First-principles data

| formula | space group | case | method | result |
|---|---|---|---|---|
| orthorhombic Au₄La₃Zn₄(011) surface | Immm, orthorhombic | top layer LaZn, then Au | r²SCAN | Δz of surface Zn (positive away from the slab center) -0.25 Å; Δz of surface La (positive away from the slab center) -0.15 Å |
| monoclinic CaCrF₅ | C2/c, monoclinic | neutral Ca-site vacancy, Ca-rich chemical potentials | r²SCAN+U | E_f 11.57 eV |